Computed values

We ran DFT-PBE on Co4Ni2PtCu5 (Pmm2, no. 25) and found that its mean nearest-neighbour (NN) distance of platinum for a coordination number of 12 is 2.615 Å.
We ran DFT-PBE on Co4NiPt2Cu5 (Pmm2, no. 25) and found that its mean nearest-neighbour (NN) distance of platinum for a coordination number of 12 is 2.617 Å.
We ran DFT (r2SCAN) on IrPtRh4Co6 (P1, no. 1) and found that its mean nearest-neighbour (NN) distance of platinum for a coordination number of 12 is 2.630 Å.
When Ta4Cu3PtAl8 (Immm, no. 71) is calculated with DFT-PBE, the mean nearest-neighbour (NN) distance of platinum for a coordination number of 12 is 2.831 Å.